Compound & System & Functional & Remark & Result \\
\hline
perovskite BaTiO3 with 1 Zr for Ti in 8 formula units & stress-free, space group R3m, pseudocubic axes a ≤ b ≤ c, single domain at 0 K and fixed strain & DFT-PBEsol & the same calculation in r2SCAN+rVV10 missed its lab check; the cell is polar, so this may be a frozen ferroelectric's response & c-axis relative permittivity between −1 and +1 MV/cm 46.8; field-induced polarization at 1 MV/cm along c (stiffer field polarity) 3.59 μC/cm2; electrostatic energy density stored under a c-axis field of 1 MV/cm in the stiffer sense 1.75 J/cm³; field-induced polarization at 1 MV/cm along c (softer field polarity) 4.52 μC/cm2; energy storage density at 1 MV/cm in the softer direction along the c axis 2.38 J/cm³ \\
rutile-structured TiO$_2$ with Ti-site co-substitution of 2 Sc and 2 Ta per 8-f.u. supercell & lowest arrangement found, stress-free, space group Ima2, the ideal rutile cell's axes a ≤ b, single domain at 0 K and fixed strain & DFT-PBEsol & the same calculation in r2SCAN+rVV10 missed its lab check; functionals disagree on whether it's polar; seems to include a switch that may be irreversible; the cell is polar, so this may be a frozen ferroelectric's response; undoped rutile TiO2 comes out much too soft & c-axis relative permittivity between −1 and +1 MV/cm 288; field-induced polarization at 1 MV/cm along c (stiffer field polarity) 16.57 μC/cm2; electrostatic energy density stored under a c-axis field of 1 MV/cm in the stiffer sense 6.14 J/cm³; field-induced polarization at 1 MV/cm along c (softer field polarity) 34.22 μC/cm2; energy storage density at 1 MV/cm in the softer direction along the c axis 5.96 J/cm³ \\
perovskite (SrTiO$_3$)_4 containing 1 substitutional Hf at Ti positions & P1 film in (001) orientation, epitaxial strain η = 0%, pseudocubic axes chosen so that a ≤ b, one domain, lattice vectors held fixed, T = 0 K & DFT-PBEsol & the same calculation in r2SCAN+rVV10 missed its lab check; for one orientation of the dopants; the cell is polar, so this may be a frozen ferroelectric's response; omits the quantum motion that keeps real SrTiO3 non-polar & secant permittivity along the film normal between ±1 MV/cm 54.2; change in out-of-plane polarization from 0 to 1 MV/cm, for the stiffer sign of the field 4.17 μC/cm2; energy-storage density W at 1 MV/cm normal to the film in the stiffer sense 2.04 J/cm³ \\
anatase TiO$_2$ supercell of 16 formula units with 2 Ti replaced by Dy and 1 O vacancy & lowest arrangement found, stress-free, space group Pm, the ideal anatase cell's axes a ≤ b, single domain at 0 K and fixed strain & DFT (LDA) & the same calculation in r2SCAN+rVV10 missed its lab check; the anatase cell is probably only metastable; functionals disagree on whether it's polar; the cell is polar, so this may be a frozen ferroelectric's response & large-signal permittivity along a over ±1 MV/cm 62.4; induced polarization along the a axis at E = 1 MV/cm 5.44 μC/cm2; energy stored per unit volume at 1 MV/cm in the a direction 2.26 J/cm³ \\
superlattice of alternating (001) layers of perovskite SrTiO$_3$ and SrSnO$_3$ & 1 and 1 cation planes in turn, stress-free, space group P1, pseudocubic axes a ≤ b, single domain at 0 K and fixed strain & r2SCAN+rVV10 with PBEsol's Born charges and ε∞ & this method missed its lab check; functionals disagree on how polar it is; the cell is polar, so this may be a frozen ferroelectric's response; its symmetry isn't settled; omits the quantum motion that keeps real SrTiO3 non-polar & cross-plane relative permittivity ε$_r$ between applied fields of ±1 MV/cm 26.8; polarization induced by 1 MV/cm (normal to the layers, in the stiffer sense) 2.29 μC/cm²; energy density stored at 1 MV/cm (normal to the layers, in the stiffer sense) 1.12 J/cm³; polarization induced by 1 MV/cm (normal to the layers, in the softer sense) 2.29 μC/cm²; energy density stored at 1 MV/cm (normal to the layers, in the softer sense) 1.18 J/cm³ \\
germanium-alloyed rutile TiO$_2$ containing 1 Ge in place of Ti per 8 formula units & (110) film with the in-plane lattice parameters of IrO$_2$, Cm symmetry, ideal rutile axes ordered a ≤ b, one domain, cell shape and volume fixed, 0 K & r2SCAN+rVV10 with PBEsol's Born charges and ε∞ & this method missed its lab check; for one orientation of the dopants; seems to include a switch that may be irreversible; the cell is polar, so this may be a frozen ferroelectric's response; undoped rutile TiO2 comes out much too soft & secant permittivity along the film normal between ±1 MV/cm 220; change in out-of-plane polarization from 0 to 1 MV/cm, for the stiffer sign of the field 17.40 μC/cm2; energy-storage density W at 1 MV/cm normal to the film in the stiffer sense 5.91 J/cm³ \\
anatase TiO2 with 4 Ta for Ti and 1 Ti vacancy in 12 formula units & lowest arrangement found, stress-free, space group P1, the ideal anatase cell's axes a ≤ b, single domain at 0 K and fixed strain & r2SCAN+rVV10 with PBEsol's Born charges and ε∞ & this method missed its lab check & dielectric constant along b between fields of ±1 MV/cm 52.7; induced polarization along b at 1 MV/cm (stiffer sense) 4.45 μC/cm2; b-axis energy storage density (ESD) at 1 MV/cm in the stiffer sense 2.19 J/cm³; P$_{ind}$ along b at 1 MV/cm (softer field polarity) 4.70 μC/cm2; ESD at 1 MV/cm along b (softer bias polarity) 2.35 J/cm³ \\
rutile polymorph of TiO$_2$ & (101) film at -1% biaxial strain, space group P21/c, the ideal rutile cell's axes, single domain at 0 K and fixed strain & DFT (LDA) & the same calculation in r2SCAN+rVV10 missed its lab check; undoped rutile TiO2 comes out much too soft & secant permittivity along the film normal between ±1 MV/cm 220; change in out-of-plane polarization from 0 to 1 MV/cm 19.42 μC/cm2; energy density ∫E dP on charging to 1 MV/cm along the surface normal 8.95 J/cm³ \\
perovskite phase of CdHfO$_3$ & T = 0 K, single domain, constant-strain conditions, stress-free R3c geometry, pseudo-cubic c ≥ b ≥ a & DFT (LDA) & not checked against measurements & c-axis relative permittivity between −1 and +1 MV/cm 23.7; field-induced polarization at 1 MV/cm along c (stiffer field polarity) 1.98 μC/cm2; electrostatic energy density stored under a c-axis field of 1 MV/cm in the stiffer sense 0.98 J/cm³; field-induced polarization at 1 MV/cm along c (softer field polarity) 2.04 μC/cm2; energy storage density at 1 MV/cm in the softer direction along the c axis 1.01 J/cm³ \\
Ruddlesden-Popper Sr$_3$Ti$_2$O$_7$ in which La occupies 2 of the Sr sites and Sc occupies 2 of the Ti sites in each 2-formula-unit cell & lowest arrangement found, stress-free, space group P-1, the ideal Ruddlesden-Popper cell's axes a ≤ b, single domain at 0 K and fixed strain & r2SCAN+rVV10 with PBEsol's Born charges and ε∞ & this method missed its lab check & large-signal permittivity along a over ±1 MV/cm 57.9; induced polarization along the a axis at E = 1 MV/cm 5.04 μC/cm2; energy stored per unit volume at 1 MV/cm in the a direction 2.27 J/cm³ \\
perovskite CaTiO3 & (110) film at -2% biaxial strain, space group Pnma, pseudocubic axes a ≤ b, single domain at 0 K and fixed strain & r2SCAN+rVV10 with PBEsol's Born charges and ε∞ & this method missed its lab check; r2SCAN+rVV10 overestimates undoped CaTiO3's permittivity & secant permittivity along the film normal between ±1 MV/cm 220; change in out-of-plane polarization from 0 to 1 MV/cm 19.42 μC/cm2; energy density ∫E dP on charging to 1 MV/cm along the surface normal 6.55 J/cm³ \\
SrTiO$_3$-based perovskite alloy with 1 La on the Sr sublattice and 1 Al on the Ti sublattice per 4 formula units & lowest arrangement found, (110) film clamped to the lattice of SrRuO3, space group P1, pseudocubic axes a ≤ b, single domain at 0 K and fixed strain & DFT-PBEsol & the same calculation in r2SCAN+rVV10 missed its lab check; functionals disagree on how polar it is; for one orientation of the dopants; seems to include a switch that may be irreversible; the cell is polar, so this may be a frozen ferroelectric's response; omits the quantum motion that keeps real SrTiO3 non-polar & secant permittivity along the film normal between ±1 MV/cm 143; change in out-of-plane polarization from 0 to 1 MV/cm, for the stiffer sign of the field 7.54 μC/cm2; energy-storage density W at 1 MV/cm normal to the film in the stiffer sense 3.47 J/cm³ \\
BaTiO$_3$ perovskite (1 Ca_Ti + 1 O vacancy per 8 f.u.) & minimum-energy configuration among those sampled, fully optimized, P1 symmetry, a ≤ b ≤ c in pseudocubic notation, monodomain, clamped-cell response at 0 K & r2SCAN+rVV10 with PBEsol's Born charges and ε∞ & this method missed its lab check; a lower form of the perovskite cell exists; functionals give different space groups; seems to include a switch that may be irreversible; the cell is polar, so this may be a frozen ferroelectric's response & large-signal permittivity along a over ±1 MV/cm 136; induced polarization along the a axis at 1 MV/cm for the stiffer field polarity 10.32 μC/cm2; dielectric energy density under 1 MV/cm applied in the less polarizable sense along a 3.25 J/cm³; induced polarization along the a axis at 1 MV/cm for the softer field polarity 13.51 μC/cm2; stored energy density ∫E dP from 0 to 1 MV/cm along a, in the softer sense 3.43 J/cm³ \\
Er/F co-substituted anatase TiO$_2$ with 1 Er on the Ti sublattice and 1 F on the O sublattice per 8 f.u. & lowest-energy configuration found, relaxed at zero stress, space group Cm, ideal anatase axes a ≤ b, single domain, clamped, 0 K & DFT-PBEsol & the same calculation in r2SCAN+rVV10 missed its lab check; functionals disagree on whether it's polar; the cell is polar, so this may be a frozen ferroelectric's response & dielectric constant along b between fields of ±1 MV/cm 123; induced polarisation along the b axis at 1 MV/cm 10.80 μC/cm2; energy-storage density W at E = 1 MV/cm (E ∥ b) 4.01 J/cm³ \\
rutile-phase TiO$_2$ doped substitutionally with 1 Ga in place of Ti and interstitially with 1 Li per 8 formula units & lowest arrangement found, stress-free, space group P-1, the ideal rutile cell's axes a ≤ b, single domain at 0 K and fixed strain & DFT-PBEsol & the same calculation in r2SCAN+rVV10 missed its lab check; undoped rutile TiO2 comes out much too soft & dielectric constant along b between fields of ±1 MV/cm 157; induced polarisation along the b axis at 1 MV/cm 13.85 μC/cm2; energy-storage density W at E = 1 MV/cm (E ∥ b) 5.29 J/cm³ \\
silicon-alloyed rutile TiO$_2$ containing 1 Si in place of Ti per 8 formula units & (110) film clamped to the lattice of SnO2, space group P1, the ideal rutile cell's axes a ≤ b, single domain at 0 K and fixed strain & DFT-PBEsol & the same calculation in r2SCAN+rVV10 missed its lab check; for one orientation of the dopants; the cell is polar, so this may be a frozen ferroelectric's response; undoped rutile TiO2 comes out much too soft & secant permittivity along the film normal between ±1 MV/cm 35.8; change in out-of-plane polarization from 0 to 1 MV/cm, for the stiffer sign of the field 3.08 μC/cm2; energy-storage density W at 1 MV/cm normal to the film in the stiffer sense 1.54 J/cm³ \\
anatase TiO$_2$ co-doped with 1 B and 1 Ta on Ti sites per 8 formula units & lowest in energy of the arrangements tried, relaxed to σ$_{ij}$ = 0, P1 space group, ideal anatase frame with a ≤ b, one domain, fixed-strain response at 0 K & r2SCAN+rVV10 with PBEsol's Born charges and ε∞ & this method missed its lab check; the cell is polar, so this may be a frozen ferroelectric's response & dielectric constant along b between fields of ±1 MV/cm 43.4; induced polarization along b at 1 MV/cm (stiffer sense) 3.70 μC/cm2; b-axis energy storage density (ESD) at 1 MV/cm in the stiffer sense 1.84 J/cm³; P$_{ind}$ along b at 1 MV/cm (softer field polarity) 3.81 μC/cm2; ESD at 1 MV/cm along b (softer bias polarity) 1.91 J/cm³ \\
perovskite (CaTiO$_3$)_8 containing 4 substitutional Hf at Ti positions & constant-strain, single-domain values at 0 K for one stress-free quasirandom P1 structure, pseudocubic axes ordered a ≤ b ≤ c & r2SCAN+rVV10 with PBEsol's Born charges and ε∞ & this method missed its lab check; the cell is polar, so this may be a frozen ferroelectric's response; r2SCAN+rVV10 overestimates undoped CaTiO3's permittivity & large-signal permittivity along a over ±1 MV/cm 49.8; induced polarization along the a axis at 1 MV/cm for the stiffer field polarity 4.16 μC/cm2; dielectric energy density under 1 MV/cm applied in the less polarizable sense along a 2.06 J/cm³; induced polarization along the a axis at 1 MV/cm for the softer field polarity 4.47 μC/cm2; stored energy density ∫E dP from 0 to 1 MV/cm along a, in the softer sense 2.26 J/cm³ \\
rutile SnO2 & stress-free, space group P42/mnm, the ideal rutile cell's axes a ≤ b, single domain at 0 K and fixed strain & r2SCAN+rVV10 with PBEsol's Born charges and ε∞ & this method missed its lab check & dielectric constant along b between fields of ±1 MV/cm 12.3; induced polarisation along the b axis at 1 MV/cm 1.00 μC/cm2; energy-storage density W at E = 1 MV/cm (E ∥ b) 0.50 J/cm³ \\
oxygen-deficient Sr-doped rutile TiO$_2$ (1 Ti-site Sr and 1 O vacancy in 8 f.u.) & lowest-energy ordering found, stress-free Cm structure, ideal rutile setting with a ≤ b, clamped single-domain response at 0 K & r2SCAN+rVV10 with PBEsol's Born charges and ε∞ & this method missed its lab check; undoped rutile TiO2 comes out much too soft & dielectric constant along b between fields of ±1 MV/cm 27.9; induced polarization along b at 1 MV/cm (stiffer sense) 2.35 μC/cm2; b-axis energy storage density (ESD) at 1 MV/cm in the stiffer sense 1.17 J/cm³; P$_{ind}$ along b at 1 MV/cm (softer field polarity) 2.40 μC/cm2; ESD at 1 MV/cm along b (softer bias polarity) 1.20 J/cm³ \\
oxygen-deficient Al-doped rutile TiO$_2$ (2 Ti-site Al and 1 O vacancy in 8 f.u.) & most stable configuration found, (110)-oriented film, +1% in-plane biaxial strain, Cm symmetry, axes of the ideal rutile cell, a ≤ b, monodomain, fixed strain, 0 K & r2SCAN+rVV10 with PBEsol's Born charges and ε∞ & this method missed its lab check; undoped rutile TiO2 comes out much too soft & secant permittivity along the film normal between ±1 MV/cm 35.9; change in out-of-plane polarization from 0 to 1 MV/cm, for the stiffer sign of the field 2.79 μC/cm2; energy-storage density W at 1 MV/cm normal to the film in the stiffer sense 1.36 J/cm³ \\
rutile-phase TiO$_2$ doped substitutionally with 1 Al in place of Ti and interstitially with 1 H per 8 formula units & single-domain (110) film at 0 K, biaxial strain of 0%, lowest-energy atomic arrangement found, space group P1, ideal rutile basis with a ≤ b, constant-strain values & DFT (LDA) & the same calculation in r2SCAN+rVV10 missed its lab check; the cell is polar, so this may be a frozen ferroelectric's response; undoped rutile TiO2 comes out much too soft & secant permittivity along the film normal between ±1 MV/cm 117; change in out-of-plane polarization from 0 to 1 MV/cm, for the stiffer sign of the field 8.70 μC/cm2; energy-storage density W at 1 MV/cm normal to the film in the stiffer sense 3.79 J/cm³ \\
oxygen-deficient Gd-doped rutile TiO$_2$ (2 Ti-site Gd and 1 O vacancy in 12 f.u.) & stress-free P1 phase, most stable arrangement tested, ideal rutile frame with a ≤ b, single-domain state at fixed strain and 0 K & r2SCAN+rVV10 with PBEsol's Born charges and ε∞ & this method missed its lab check; the rutile cell is partly reconstructed; the rutile cell can't hold a distortion that may lower it; seems to include a switch that may be irreversible; the cell is polar, so this may be a frozen ferroelectric's response; undoped rutile TiO2 comes out much too soft & c-axis relative permittivity between −1 and +1 MV/cm 143; field-induced polarization at 1 MV/cm along c (stiffer field polarity) 4.95 μC/cm2; electrostatic energy density stored under a c-axis field of 1 MV/cm in the stiffer sense 2.31 J/cm³; field-induced polarization at 1 MV/cm along c (softer field polarity) 20.12 μC/cm2; energy storage density at 1 MV/cm in the softer direction along the c axis 6.48 J/cm³ \\
rutile TiO2 with 2 Ga for Ti and 2 Sb for Ti in 8 formula units & lowest arrangement found, stress-free, space group Cmmm, the ideal rutile cell's axes a ≤ b, single domain at 0 K and fixed strain & DFT-PBEsol & the same calculation in r2SCAN+rVV10 missed its lab check; undoped rutile TiO2 comes out much too soft & c-axis relative permittivity between −1 and +1 MV/cm 106; P$_{ind}$ along c (E = 1 MV/cm) 9.31 μC/cm2; ESD at 1 MV/cm along c 4.37 J/cm³ \\
perovskite SrTiO3 with 1 La for Sr and 1 Al for Ti in 4 formula units & lowest arrangement found, (110) film at +2% biaxial strain, space group P1, pseudocubic axes a ≤ b, single domain at 0 K and fixed strain & DFT-PBEsol & the same calculation in r2SCAN+rVV10 missed its lab check; functionals disagree on how polar it is; for one orientation of the dopants; seems to include a switch that may be irreversible; the cell is polar, so this may be a frozen ferroelectric's response; omits the quantum motion that keeps real SrTiO3 non-polar & secant permittivity along the film normal between ±1 MV/cm 144; change in out-of-plane polarization from 0 to 1 MV/cm, for the stiffer sign of the field 7.89 μC/cm2; energy-storage density W at 1 MV/cm normal to the film in the stiffer sense 3.86 J/cm³ \\
Ruddlesden–Popper (RP) compound Sr$_3$Ti$_2$O$_7$ & stress-free, space group I4/mmm, the ideal Ruddlesden-Popper cell's axes a ≤ b, single domain at 0 K and fixed strain & DFT (LDA) & the same calculation in r2SCAN+rVV10 missed its lab check & dielectric constant along b between fields of ±1 MV/cm 106; induced polarisation along the b axis at 1 MV/cm 9.28 μC/cm2; energy-storage density W at E = 1 MV/cm (E ∥ b) 4.35 J/cm³ \\
Pb-substituted Ruddlesden-Popper Sr$_3$Ti$_2$O$_7$ (4 Pb on Sr sites per 2 f.u.) & lowest arrangement found, stress-free, space group P-1, the ideal Ruddlesden-Popper cell's axes a ≤ b, single domain at 0 K and fixed strain & DFT-PBEsol & the same calculation in r2SCAN+rVV10 missed its lab check; functionals give different space groups & c-axis relative permittivity between −1 and +1 MV/cm 97.2; P$_{ind}$ along c (E = 1 MV/cm) 8.52 μC/cm2; ESD at 1 MV/cm along c 4.19 J/cm³ \\
rock-salt MgO supercell with 2 of its 16 Mg atoms replaced by Be & one quasi-random cell, (111) film at 0% biaxial strain, space group Cm, pseudocubic axes a ≤ b ≤ c, single domain at 0 K and fixed strain & DFT-PBEsol & not checked against measurements; r2SCAN+rVV10 misses the rise in permittivity seen in real (Be,Mg)O films & secant permittivity along the film normal between ±1 MV/cm 10.1; change in out-of-plane polarization from 0 to 1 MV/cm 0.81 μC/cm2; energy density ∫E dP on charging to 1 MV/cm along the surface normal 0.40 J/cm³ \\
rutile-based superlattice of TiO$_2$ and SiO$_2$ layered parallel to the (100) plane & layers alternately 3 and 1 cation planes thick, stress-free, space group P2/m, axes in the ideal rutile setting, mechanically clamped single-domain response at 0 K & DFT (LDA) & the same calculation in r2SCAN+rVV10 missed its lab check; undoped rutile TiO2 comes out much too soft & cross-plane relative permittivity ε$_r$ between applied fields of ±1 MV/cm 42.5; induced polarization P$_{ind}$ (1 MV/cm, E ⊥ layers) 3.67 μC/cm2; energy-storage density W at E = 1 MV/cm (E ⊥ layers) 1.83 J/cm³ \\
Gd/F co-substituted rutile TiO$_2$ (1 Ti-site Gd and 1 O-site F per 8 f.u.) & stress-free P1 phase, most stable arrangement tested, ideal rutile frame with a ≤ b, single-domain state at fixed strain and 0 K & DFT (LDA) & the same calculation in r2SCAN+rVV10 missed its lab check; the cell is polar, so this may be a frozen ferroelectric's response; undoped rutile TiO2 comes out much too soft & c-axis relative permittivity between −1 and +1 MV/cm 67.5; field-induced polarization at 1 MV/cm along c (stiffer field polarity) 5.72 μC/cm2; electrostatic energy density stored under a c-axis field of 1 MV/cm in the stiffer sense 2.83 J/cm³; field-induced polarization at 1 MV/cm along c (softer field polarity) 6.06 μC/cm2; energy storage density at 1 MV/cm in the softer direction along the c axis 3.05 J/cm³ \\
rutile polymorph of TiO$_2$ & (001) film clamped to the lattice of RhO2, space group P42/mnm, the ideal rutile cell's axes a ≤ b, single domain at 0 K and fixed strain & DFT-PBEsol & the same calculation in r2SCAN+rVV10 missed its lab check; undoped rutile TiO2 comes out much too soft & secant permittivity along the film normal between ±1 MV/cm 295; change in out-of-plane polarization from 0 to 1 MV/cm 26.02 μC/cm2; energy density ∫E dP on charging to 1 MV/cm along the surface normal 11.39 J/cm³ \\
Ruddlesden-Popper Sr3Zr2O7 & (001) film at 0% biaxial strain, space group Cmc21, the ideal Ruddlesden-Popper cell's axes a ≤ b, single domain at 0 K and fixed strain & DFT (LDA) & not checked against measurements & secant permittivity along the film normal between ±1 MV/cm 18.2; change in out-of-plane polarization from 0 to 1 MV/cm 1.53 μC/cm2; energy density ∫E dP on charging to 1 MV/cm along the surface normal 0.76 J/cm³ \\